Simulation summary

Calculations on the reaction Ru(tmm)(CO)3 → Ru(CO)3* + tmm* (Ru(tmm)(CO)3 = tricarbonyl(trimethylenemethane)ruthenium) at a full inhibitor layer of (dimethylamino)trimethylsilane (bound by SiMe3(NMe2) → SiC5H14N* + ½ H2; 1.9 per nm²), less one molecule per cell, on bare Cu(110) slab (1.08 nm² cell, gas at 10 Pa) with transition-state theory on optB88-vdW//r2SCAN+rVV10 (remark: not checked against measurements; from a constrained structure, not a true saddle; with estimated vibrations) yield an Arrhenius activation energy referenced to the adsorbed state at 250 °C of 0.83 eV, a log10 of the first-order rate constant for reaction of the adsorbed species, in s⁻¹, at 250 °C of 5.1, a log10 of the reverse rate constant in s⁻¹ at 250 °C of 2.1 and a log10(forward TOF / s⁻¹) at 250 °C, without the back reaction of 4.1.

With transition-state theory on HSE06-D3(BJ)//r2SCAN+rVV10, we obtain for the reaction RuH(chd)(CO)2* + H2 → RuH(chd)(CO)(H2)* + CO on Si(100)-(2×1), with one H on each dimer atom, carrying the product of Ru(chd)(CO)3 → Ru(chd)(CO)2* + CO (1.18 nm² cell, gas at 10 Pa) (remark: not checked against measurements; an unconfirmed saddle; other bonds change too; the saddle may be that of another motion; with estimated vibrations) a log10 of the net rate per site in s⁻¹ at 150 °C, for this reaction in the absence of competing ones of -18.4, a log10 of the net rate per site in s⁻¹ at 250 °C, for this reaction in the absence of competing ones of -14.4, a log10 of the net rate per site in s⁻¹ at 350 °C, for this reaction in the absence of competing ones of -11.7 and a log10 of the net rate per site in s⁻¹ at 450 °C, for this reaction in the absence of competing ones of -9.8.

With transition-state theory on optB88-vdW//r2SCAN+rVV10, we obtain for the reaction TaCl5 → TaCl4* + Cl* at a full inhibitor layer of butanethiol (bound by BuSH → C4H9S* + ½ H2; 5.7 per nm²) on bare Ru(0001) (1.57 nm² cell, gas at 10 Pa) (remark: not checked against measurements; an unconfirmed saddle; the inhibitors move aside, over an unknown barrier; with estimated vibrations) a log10 of the first-order rate constant for reaction of the adsorbed species, in s⁻¹, at 400 °C of -3.0.

With r2SCAN+rVV10, we obtain for the reaction [C7H17NO2Si]H* + Hf(NMe2)4 → [C7H17NO2Si]Hf(NMe2)3* + HNMe2 (Hf(NMe2)4 = tetrakis(dimethylamido)hafnium) at a full inhibitor layer of (3-aminopropyl)triethoxysilane (bound by APTES → SiC7H18NO2* + C2H5O*; 1.3 per nm²) on bare W(110) slab (1.48 nm² cell) (remark: not checked against measurements; the reference layer relaxed to a lower form) a ΔE‡ relative to the separated reactants of 0.15 eV, a ΔE‡ (from the adsorbed state) of 0.87 eV, a ΔEr for forming the adsorbed products from the non-interacting reactants of -0.42 eV and a ΔE_rxn (separated reactants → separated products) of 0.26 eV.

Calculations on the reaction [C6H6N]* + RuCpEt(CO)2 → [C6H6N]Ru(C5H5)Et(CO)* + CO (RuCpEt(CO)2 = dicarbonyl(cyclopentadienyl)(ethyl)ruthenium) at a full inhibitor layer of aniline (bound by aniline → C6H6N* + ½ H2; 4.5 per nm²), less one molecule per cell, on clean TiN(100) (1.78 nm² cell, gas at 10 Pa) with transition-state theory on optB88-vdW//r2SCAN+rVV10 (remark: not checked against measurements; from a constrained structure, not a true saddle; the final products' energy is unknown; with estimated vibrations) yield a log10 of the net rate per site in s⁻¹ at 150 °C, for this reaction in the absence of competing ones of -30.0, a log10 of the net rate per site in s⁻¹ at 250 °C, for this reaction in the absence of competing ones of -24.6 and a log10 of the net rate per site in s⁻¹ at 350 °C, for this reaction in the absence of competing ones of -21.0.

With transition-state theory on optB88-vdW//r2SCAN+rVV10, we obtain for the reaction Ru(cymene)(chd·H)* + H2 → RuH(cymene)* + chd·H2 on β-Si3N4(0001) with 6.0 OH and 6.0 NH per nm², carrying the product of O-H* + Ru(cymene)(chd) → O-Ru(cymene)(chd·H)* (1.50 nm² cell, gas at 10 Pa) (remark: not checked against measurements; a lower path may exist; the saddle may be that of another motion; the slab has a lower form) an Arrhenius activation energy referenced to the adsorbed state at 250 °C of 0.65 eV, a log10 of the first-order rate constant for reaction of the adsorbed species, in s⁻¹, at 250 °C of 7.0, a log10 of the reverse rate constant in s⁻¹ at 250 °C of 6.5 and a log10 γ (γ = reaction probability per collision) at 250 °C of -5.9.

With ωB97M-V//r2SCAN+rVV10, we obtain for the reaction [C7H5O2]* + MoO2Cl2 → Cl* + [C7H5O2]MoO2Cl at a full inhibitor layer of benzoic acid (bound by PhCOOH + OH* → C7H5O2* + H2O; 3.4 per nm²) on amorphous SiO2 with 4.1 OH per nm² (1.45 nm² cell) (remark: not checked against measurements; a higher saddle may lie on the way; from a constrained structure, not a true saddle; one patch of a glass that a learned potential made; the slab has a lower form) a ΔE‡ relative to the separated reactants of 0.82 eV and a ΔE‡ (from the adsorbed state) of 1.36 eV.

Calculations on the reaction Mo(PhEt)2 → C16H19Mo* + H* (by C-H scission; Mo(PhEt)2 = bis(ethylbenzene)molybdenum) on a-WO3 with 4.1 OH/nm² (W native oxide model) (1.46 nm² cell) with r2SCAN+rVV10 (remark: this method missed its lab check on barriers; a lower path may exist; an electron probably moves on adsorption; one patch of a glass that a learned potential made; the adsorbed molecule is an ion) yield a ΔE‡ (from the adsorbed state) of 3.68 eV.

Calculations on the reaction O-H* + Y(MeCp)3 → O-Y(MeCp)2* + MeCpH (Y(MeCp)3 = tris(methylcyclopentadienyl)yttrium) at a full inhibitor layer of butanethiol (bound by BuSH + OH* → C4H9S* + H2O; 3.3 per nm²), less one molecule per cell, on amorphous HfO2 with 6.7 OH per nm² (1.19 nm² cell) with r2SCAN+rVV10 (remark: not checked against measurements; an unconfirmed saddle; one patch of a glass that a learned potential made) yield a ΔE‡ relative to the separated reactants of -0.59 eV, a ΔE‡ (from the adsorbed state) of 0.83 eV and a change in transition-state energy due to the inhibitor (inhibited − uninhibited, most favorable site on each) of 0.40 eV.

Calculations on the reaction Ge-H* + MoCl5 → Ge-Cl* + MoHCl4 on Ge(100) (2×1) reconstructed surface with every dimer atom capped by one H (1.28 nm² cell) with HSE06-D3(BJ)//r2SCAN+rVV10 (remark: r2SCAN+rVV10 missed its lab check on barriers; a lower path may exist; an electron probably moves on adsorption; its electronic state is in doubt) yield a ΔE‡ (from the adsorbed state) of 0.52 eV.

With transition-state theory on optB88-vdW//r2SCAN+rVV10, we obtain for the reaction Ru(cymene)(chd) → C16H21Ru* + H* (by C-H scission, and then H2O leaves to the gas, taking the surface's OH with it; Ru(cymene)(chd) = (1,3-cyclohexadiene)(p-cymene)ruthenium) on wurtzite CoO(0001) with 5.7 bridging OH per nm² (a model of native cobalt oxide) (1.40 nm² cell, gas at 10 Pa) (remark: r2SCAN+rVV10 missed its lab check on sticking probabilities; a lower path may exist; an upper limit; this method nearly closes the oxide's gap; with estimated vibrations) a log10 of the net rate per site in s⁻¹ at 150 °C, for this reaction in the absence of competing ones of -3.1, a log10 of the net rate per site in s⁻¹ at 250 °C, for this reaction in the absence of competing ones of -2.8, a log10 of the net rate per site in s⁻¹ at 350 °C, for this reaction in the absence of competing ones of -2.7 and a log10 of the net rate per site in s⁻¹ at 450 °C, for this reaction in the absence of competing ones of -2.7.

Calculations on the reaction Ru(tmm)(CO)3 → Ru(tmm)(CO)2* + CO (Ru(tmm)(CO)3 = tricarbonyl(trimethylenemethane)ruthenium) at a full inhibitor layer of ethanol (bound by EtOH + OH* → C2H5O* + H2O; 3.4 per nm²), less one molecule per cell, on amorphous MoO3 with 4.1 OH per nm² (a model of molybdenum's native oxide) (1.46 nm² cell, gas at 10 Pa) with transition-state theory on HSE06-D3(BJ)//r2SCAN+rVV10 (remark: not checked against measurements; from a constrained structure, not a true saddle; one patch of a glass that a learned potential made; with estimated vibrations) yield a log10 of the net rate per site in s⁻¹ at 150 °C, for this reaction in the absence of competing ones of -12.0, a log10 of the net rate per site in s⁻¹ at 250 °C, for this reaction in the absence of competing ones of -9.6 and a log10 of the net rate per site in s⁻¹ at 350 °C, for this reaction in the absence of competing ones of -8.0.

With rev-vdW-DF2//r2SCAN+rVV10, we obtain for the reaction SiMe3(NMe2) → SiMe3* + NMe2* (SiMe3(NMe2) = (dimethylamino)trimethylsilane) on bare Rh(111) slab (0.99 nm² cell) (remark: r2SCAN+rVV10 missed its lab check on barriers; from a constrained structure, not a true saddle; its electronic state is in doubt; r2SCAN+rVV10's magnetism here may be an artefact) a ΔE‡ (from the adsorbed state) of 0.27 eV and a ΔE‡ relative to the separated reactants of -0.90 eV.

Calculations on the reaction O-H* + MoO2(acac)2 → O-MoO2(acac)* + Hacac (MoO2(acac)2 = bis(acetylacetonato)dioxomolybdenum) at a full inhibitor layer of acetic acid (bound by AcOH + OH* → C2H3O2* + H2O; 5.4 per nm²), less one molecule per cell, on amorphous Al2O3 with 7.2 OH per nm² (1.11 nm² cell, gas at 10 Pa) with transition-state theory on r2SCAN+rVV10 (remark: not checked against measurements; one patch of a glass that a learned potential made; the inhibitors move aside, over an unknown barrier; the reference layer relaxed to a lower form; the slab has a lower form; with estimated vibrations) yield a log10 of the net rate per site in s⁻¹ at 150 °C, for this reaction in the absence of competing ones of -21.0, a log10 of the net rate per site in s⁻¹ at 250 °C, for this reaction in the absence of competing ones of -17.8 and a log10 of the net rate per site in s⁻¹ at 350 °C, for this reaction in the absence of competing ones of -15.7.

With transition-state theory on r2SCAN+rVV10, we obtain for MoF6 adsorbed on θ-TaN(0001), with a full layer of NH in the places of the next N (0.89 nm² cell) (remark: not checked against measurements; includes a rearrangement of the surface) an Arrhenius E_des for intact molecular desorption at 250 °C of 1.78 eV, a log10 of the prefactor of molecular desorption in s⁻¹ at 250 °C of 16.6, a log10 of the rate constant for non-dissociative desorption in s⁻¹ at 150 °C of -4.7, a log10 of the rate constant for non-dissociative desorption in s⁻¹ at 250 °C of -0.6, a log10 of the rate constant for non-dissociative desorption in s⁻¹ at 350 °C of 2.1 and a log10 of the rate constant for non-dissociative desorption in s⁻¹ at 450 °C of 4.1.

With r2SCAN+rVV10, we obtain for bis(ethylcyclopentadienyl)ruthenium adsorbed on a full inhibitor layer of (dimethylamino)trimethylsilane (bound by SiMe3(NMe2) → SiC5H14N* + ½ H2; 1.9 per nm²), less one molecule per cell, on bare Ir(111) (1.59 nm² cell) a nearest-neighbor distance from the molecule's H to surface Ir of 2.55 Å, a precursor Ru height above the top non-hydrogen atom of the undisturbed layer of -0.4 Å and a net QTAIM (Bader) charge of the adsorbed species of -0.05 e.